DFT (PBE) run on Ni2SeS [P-6m2], (11-20) surface, 7.1 Å film finished: γ_surf = 0.2 J/m^2
r2SCAN+SOC run on Cs2ZrPAs [Immm], (010) surface, 10.7 Å film (remark: doubtful: it includes the strain energy of another functional's geometry) finished: γ_surf = 0.3 J/m^2
MACE-MPA-0 (machine-learned potential) run on SrAl2Si2 [P-3m1], (11-20) face, 8.4 Å slab finished: γ_surf = 0.9 J/m^2
DFT (PBEsol) run on CuSn4 [Ccce], (110) face, 11.1 Å slab finished: γ_surf = 0.6 J/m^2
PET-OMat-S (machine-learned potential) run on Cr3Se4 [C2/m], (001) face, 11.2 Å slab finished: γ_surf = 1.0 J/m^2
DFT (r2SCAN) run on HfThSi2O8 [I-4m2], (100) face, 10.3 Å slab finished: γ_surf = 0.9 J/m^2
DFT (r2SCAN) run on zinc-blende CdSe [F-43m], (110) face, 8.7 Å slab finished: γ_surf = 0.4 J/m^2
PET-OMAD-S (machine-learned potential) run on rutile WO2 [P42/mnm], (001) surface, 6.7 Å film finished: γ_surf = 1.8 J/m^2
EAM (force field) run on Pd [Fm-3m], (111) surface, 13.4 Å film finished: γ_surf = 1.2 J/m^2; vs experiment: Pd (fcc, Fm-3m): mean surface energy = 2.1 J/m²
DFT (r2SCAN) run on ZrTiW2N2 [Amm2], (010) face, 14.1 Å slab (remark: doubtful: it includes the strain energy of another functional's geometry) finished: γ_surf = 2.2 J/m^2
MACE-MPA-0+D3(BJ) (machine-learned potential) run on keatite (SiO2), (001) face, 4.6 Å slab finished: γ_surf = 1.4 J/m^2; vs experiment: SiO2 (phase not stated): mean surface energy = 0.307 J/m² (silica)
rSCAN run on WN [P6_3mc], (10-10) face, 10.1 Å slab (remark: doubtful: it includes the strain energy of another functional's geometry) finished: γ_surf = 1.3 J/m^2